Calculated properties

r²SCAN+SOC run on Au4In7Cu (No. 215) finished: volume = 22.5 Å³/atom